TiSi$_2$ (Cmcm, #63), point defect Ni$_\text{Si}$, Wyckoff 4c site of Si, shortest interatomic distance 2.38 Å (to Si) / RPBE (remark: not checked against measurements) / formation energy relative to the most stable Ni site in the extreme Ti-rich limit, where a native defect has zero formation energy 0.43 eV / formation energy relative to the most stable Ni site in the extreme Si-rich limit, where a native defect has zero formation energy 0.69 eV / relative formation energy of Ni (most stable site = 0) at chemical potentials midway between the two limits 0.43 eV
bixbyite In$_2$O$_3$ (Ia-3, #206), point defect Re$_\text{In}$, lowest-energy configuration for each charge state / HSE06 (remark: the supercell may bias an open shell's anisotropy; not checked against measurements) / minimum principal component of the elastic dipole tensor, charge state +3, Fermi level at the valence band maximum (positive for expansion) 0.5 eV / intermediate principal value of the elastic dipole tensor (positive = expansive) for charge state +3, Fermi level at the VBM 2.0 eV / largest principal elastic dipole component, q = +3, Fermi level referenced to and set at the VBM (positive sign for lattice dilation) 2.7 eV
InGaZnO$_4$ in the amorphous phase, O atom (bonded to 3 In and 1 Zn; 2.54 Å from the defect) at an O vacancy holding two H (charge 0; as one H on metal and a hydroxyl; the missing O was bonded to 3 In; nearest metals In at 2.0 Å, In at 2.1 Å, In at 2.3 Å, Zn at 3.0 Å and Zn at 3.2 Å) / r2SCAN (remark: such values missed their lab check; a learned potential made the glass; it may ionize in a larger cell; includes a lasting rearrangement of the glass) / ¹⁷O C_Q 1.88 MHz / EFG asymmetry parameter η 0.84
amorphous Al2O3 with 7.2 OH per nm², Al atom (bonded to 2 C and Cl, and to O of the surface) of intact adsorbed AlMe2Cl, coverage 0.90 per nm² / r2SCAN ΔSCF on r2SCAN+rVV10 geometries (remark: its lab check passed, but had no case like this; one small patch, and a learned potential made the glass; the surface is metastable, as it has a lower form; its calibration, in a metal, may not carry over; a bond of the surface opens) / Al 2p3/2 binding energy (referenced to the vacuum level of the adsorbate-free surface, calibrated to one measured line) 78.47 eV
Na + Mg system (two neutral atoms in free space), most stable electronic state found, E = 0 for the dissociated atoms / scalar-relativistic Hartree-Fock (remark: not checked against measurements) / interaction energy at a separation of 2.4 Å 1.054 eV / interaction energy at a separation of 2.6 Å 0.622 eV / interaction energy at a separation of 2.8 Å 0.351 eV / interaction energy at a separation of 3 Å 0.191 eV
Sc-doped m-HfO$_2$ (P21/c), 12.5 cat% Sc, with 3.12% compensating O vacancies, cell and ions relaxed to zero stress, single Hf$_{28}$Sc$_4$O$_{62}$ SQS cell / r2SCAN+rVV10 / ECN(Sc) 6.1 / mean bond distance of Sc to its bonded neighbours 2.120 Å / ECN(Hf) 6.6 / mean bond distance of Hf to its bonded neighbours 2.119 Å / ECN(O) 3.4 / mean bond distance of O to its bonded neighbours 2.120 Å
the gas-phase reaction Ir(triaz)3 → Ir(triaz)2 + triaz, triaz: 1,3-diisopropyltriazenido / a collision-limit estimate on r2SCAN-D4//PBE0-D3(BJ) (remark: not checked against measurements) / upper-bound log10 k(p→∞) at 200 °C, with k in s⁻¹ -7.1 / upper-bound log10 k(p→∞) at 300 °C, with k in s⁻¹ -1.9 / upper-bound log10 k(p→∞) at 400 °C, with k in s⁻¹ 1.7
bare NiSi (010) substrate (Pnma axes, b < a, c), C atom (in CH3; bonded to 3 H, and to Si of the surface) of reacted AlMe2Cl (split into CH3AlCl (on Ni and Si) and CH3 (on Si)), coverage 0.89 × 10¹⁴ cm⁻² / PBEsol ΔSCF on r2SCAN+rVV10 geometries (remark: not checked against measurements; the thin slab distorts; the surface is metastable, as it has a lower form; other products may be lower) / vacuum-referenced C 1s BE shift (adsorbate-free substrate's work function added) from the vapor-phase Me2AlCl value for C with bonds to 3 H and Al -1.68 eV
removal of one neutral chlorine atom from gaseous WOCl$_4$(OH$_2$)⁻ to leave WOCl$_3$(OH$_2$)⁻ / ωB97M-V//ωB97X-D3(BJ) (remark: not checked against measurements; far from the other functionals; a ground state's spin is unsure) / E$_{diss}$ at 0 K 4.13 eV
perovskite-phase CaHfO$_3$, space group Pnma, zero stress, pseudocubic axes with a ≤ b ≤ c / LDA (remark: not checked against measurements) / average bond angle at anions shared by neighboring octahedra 144.9 deg / largest cell-angle deviation Δθ$_{max}$ from 90° 2.0 deg
trimethylaluminum (TMA) adsorbed on clean GaN(10-10), associative (non-dissociative) adsorption at 1.01 nm⁻² / ωB97M-V//r2SCAN+rVV10 (remark: not checked against measurements; partly dissociated, with a bond stretched by over 18%; at best metastable, as a reacted form is lower in r2SCAN+rVV10) / adsorption energy relative to ½ Al2Me6 -2.02 eV
addition reaction MoOCl$_3$ + CH$_3$OH → Mo(CH$_3$O)(OH)Cl$_3$ in the gas phase / transition-state theory with Eckart tunneling on CCSD(T)//ωB97X-D3(BJ) (remark: not checked against measurements; may be far slower at low pressure; its basis overbinds saddles with such heavy atoms, so the barrier is probably too low) / log10(k$_∞$/cm³ molecule⁻¹ s⁻¹) at 100 °C -24.7 / log10(k$_∞$/cm³ molecule⁻¹ s⁻¹) at 200 °C -22.9 / log10(k$_∞$/cm³ molecule⁻¹ s⁻¹) at 300 °C -21.5 / log10(k$_∞$/cm³ molecule⁻¹ s⁻¹) at 400 °C -20.5